Crystal	Space group	System	Method	Share of the heat-carrying phonons' scattering that is by four-phonon collisions at 300 K by the Boltzmann equation in r2SCAN+U [%]	Free path beyond which half of the heat is carried at 300 K by the Boltzmann equation in r2SCAN+U [nm]
Fe2Ti2O7	P-1	temperature: 300	r²SCAN+U	5.0	38.3